DFT-r2SCAN gives CaAu10Al2 in Fmmm a field gradient Vzz (Ca) of 2.62 ×10²¹ V/m², a field gradient's asymmetry (Ca) of 0.00, a quadrupole coupling size (Ca) of 2.59 MHz, a highest NQR line (Ca) of 0.555 MHz, a field gradient Vzz (Al) of 0.72 ×10²¹ V/m² and a field gradient's asymmetry (Al) of 0.41.